DFT results

At the r2SCAN+rVV10 level, CaTi$_{3}$O$_{7}$ (Pnma, #62) shows a mass density of 3.55 g/cc, a decomposition energy ΔE$_{d}$ (compound minus competing phases) of 109 meV/atom and an energy of cohesion of 6.69 eV per atom.
At the r2SCAN+rVV10 level, Ca$_{3}$SbBO$_{3}$ (P6$_{3}$/mmc, #194) shows a mass density of 3.47 g/cc, a decomposition energy ΔE$_{d}$ (compound minus competing phases) of -37 meV/atom and an energy of cohesion of 5.67 eV per atom.
According to DFT-HSE06, Y$_{4}$CuTe$_{3}$ (R$\bar{3}$m, #166) has a mass density of 6.00 g/cc and a decomposition energy ΔE$_{d}$ (compound minus competing phases) of 67 meV/atom.
According to r2SCAN+rVV10, germanium(IV) selenide (P4$_{2}$/nmc, #137) has a mass density of 4.99 g/cc, a decomposition energy ΔE$_{d}$ (compound minus competing phases) of 31 meV/atom and an energy of cohesion of 3.43 eV per atom. In the lab, GeSe2 (amorphous) shows a density of 4.16 g/cm³ (293 K). In the lab, GeSe2 (phase not stated) shows a cohesive energy of 3.14 eV per atom (heats of formation).